When the (110) surface plane of CaZn11 (#141) is calculated with r²SCAN, the surface energy is 1.07 J/m2.